hybrid DFT (HSE06) predicts that ZnNbVO6 (zinc niobium vanadium oxide) (space group Cm, #8) has a volume per atom of 12 Å3/atom.
EAM (force field) predicts that the Cu-Mo compound CuMo8 (space group I4/mmm, #139) (uniaxial strain ε = +1% along [110]) has a volume per atom of 15 Å3/atom.